Computed values

At the MACE-MPA-0 (machine-learned potential) level, rhombohedral In₂MgN₂ (R3̄m) shows an atomic volume of 15 Å³ per atom. According to PBE+D3(BJ), 2H-PbI₂ has a reciprocal of the direction-averaged inverse hole effective mass of 0.696 m0.